DFT results

Compound; Symmetry; Theory; Remark; Mixing enthalpy with respect to Pmm2 Pb2ZrSnO6 and Pmm2 Pb2HfSnO6 [meV per atom]
HfO12Pb4Sn2Zr; Amm2; MACE-MPA-0 (machine-learned potential); doubtful: the cell and its end members may not have kept one structure; 0.594